DFT results

Within PBE, the Ir2Si2Zn(0001) surface (P-3m1, trigonal) (5.5 Å thick film) is found to have a surface energy σ of 1.21 J/m². the Al3CuIrNi(1 1 0) surface (P4mm, tetragonal) (6.3 Å thick film) was studied in MACE-MPA-0 (machine-learned potential), where its surface energy σ equals 1.41 J/m². The (0 0 1) surface plane of GeO2 (germanium dioxide) (Pa-3, cubic) (7.1 Å thick film) was studied in PBE, where its surface energy σ equals 1.14 J/m². Within PBE+D3(BJ), the alpha′-Ag3In(1 1 1) surface (4.9 Å thick film) (remark: doubtful: it includes the strain energy of another functional's geometry) is found to have a surface energy σ of 1.03 J/m². the Rh3Si2(0001) surface (P-3m1, trigonal) (20.2 Å thick film) was studied in revPBE (remark: doubtful: it includes the strain energy of another functional's geometry), where its surface energy σ equals 1.64 J/m². the ilmenite-type magnesium metagermanate(0001) surface (9.3 Å thick film) was studied in PBEsol (remark: doubtful: it includes the strain energy of another functional's geometry), where its surface energy σ equals 0.98 J/m². Within PBEsol, the AgAu3(0 1 0) surface (C2/m, monoclinic) (7.2 Å thick film) is found to have a surface energy σ of 1.23 J/m². the Au2Ca2Pb(1 0 0) surface (P4/mbm, tetragonal) (11.7 Å thick film) was studied in PBE+D3(BJ) (remark: doubtful: it includes the strain energy of another functional's geometry), where its surface energy σ equals 1.12 J/m². The (11-20) surface plane of KAsF6 (potassium hexafluoroarsenate) (R-3, rhombohedral) (7.4 Å thick film) was studied in r2SCAN, where its surface energy σ equals 0.12 J/m². the CMo2N3Ti2(1 0 0) surface (Imm2, orthorhombic) (7.2 Å thick film) was studied in PBEsol, where its surface energy σ equals 2.87 J/m². the zinc-blende aluminum nitride(1 1 0) surface (9.3 Å thick film) was studied in r²SCAN+rVV10 (remark: doubtful: it includes the strain energy of another functional's geometry), where its surface energy σ equals 2.74 J/m². Within PBEsol, the La3PTe2(1 1 0) surface (I4/mmm, tetragonal) (6.3 Å thick film) is found to have a surface energy σ of 0.54 J/m². The (010) surface of InAlP2 (Pmc21) (13.8 Å film) was studied in PET-OMat-S+D3(BJ) (machine-learned potential), where its surface energy σ equals 0.84 J/m². Within PBEsol, the (010) surface of HfZrSi2 (P21/c) (13.8 Å film) is found to have a surface energy σ of 2.65 J/m². Within r2SCAN, the chalcopyrite-type CuN2P(1 1 0) surface (6.2 Å thick film) is found to have a surface energy σ of 1.61 J/m². Within WC, the (1 0 0) surface plane of InBi (indium bismuthide) (P4/nmm, tetragonal) (9.8 Å thick film) (remark: doubtful: it includes the strain energy of another functional's geometry) is found to have a surface energy σ of 0.49 J/m². Within PBEsol, the Ga2InP2Sb(1 0 0) surface (I-4m2, tetragonal) (6.2 Å thick film) is found to have a surface energy σ of 0.69 J/m². Within PET-OMat-S (machine-learned potential), the full-Heusler AlMnNi2(1 1 0) surface (8.1 Å thick film) is found to have a surface energy σ of 1.76 J/m². the GeN4Si2(0 1 0) surface (P21/m, monoclinic) (4.4 Å thick film) was studied in r2SCAN (remark: doubtful: it includes the strain energy of another functional's geometry), where its surface energy σ equals 2.87 J/m². Within PET-OMAD-S (machine-learned potential), the Hf4SiZn(1 0 0) surface (I422, tetragonal) (13.2 Å thick film) is found to have a surface energy σ of 2.26 J/m². Within PBEsol+D3(BJ), the (11-20) surface of InGaPAs (R3m) (10.4 Å film) (remark: doubtful: it includes the strain energy of another functional's geometry) is found to have a surface energy σ of 0.95 J/m². The (1 1 0) surface plane of AlSb (aluminum antimonide) (17.6 Å thick film) was studied in PET-OMAD-S (machine-learned potential), where its surface energy σ equals 0.61 J/m². Within r²SCAN+rVV10, the HgMg2O4Zn(0 1 0) surface (Amm2, orthorhombic) (8.0 Å thick film) (remark: doubtful: the cells may differ in a second way, such as a distortion that only some of them made, so their differences needn't come from the stated change) is found to have a surface energy σ of 1.79 J/m². the AgCuS2(0 1 0) surface (P21/c, monoclinic) (4.7 Å thick film) was studied in PBE, where its surface energy σ equals 0.36 J/m². the Al3As3Ga2P2(1 0 0) surface (Imm2, orthorhombic) (5.9 Å thick film) was studied in PBE+D3 (remark: doubtful: it includes the strain energy of another functional's geometry), where its surface energy σ equals 0.99 J/m². The (100) surface of Ni2GeSi (Pmn21) (10.1 Å film) was studied in MACE-MPA-0 (machine-learned potential), where its surface energy σ equals 1.58 J/m². Within WC, the (11-20) surface of MgCdZn3S5 (R3m) (7.7 Å film) (remark: doubtful: it includes the strain energy of another functional's geometry) is found to have a surface energy σ of 0.52 J/m². Within MACE-MPA-0 (machine-learned potential), the Ba2O3Zn(0 0 1) surface (C2/c, monoclinic) (12.4 Å thick film) is found to have a surface energy σ of 0.71 J/m². Within PBEsol, the (1 0 0) surface plane of CuV2O6 (copper metavanadate) (P-1, triclinic) (10.4 Å thick film) is found to have a surface energy σ of 0.42 J/m². Within PBEsol, the AuGeSc(10-10) surface (P63mc, hexagonal) (3.7 Å thick film) is found to have a surface energy σ of 1.59 J/m². the AgCo2(1 1 0) surface (I4/mmm, tetragonal) (3.8 Å thick film) was studied in EAM (force field), where its surface energy σ equals 1.53 J/m². Within PBEsol, the sodium sulfate-V(0 0 1) surface (15.4 Å thick film) is found to have a surface energy σ of 0.32 J/m².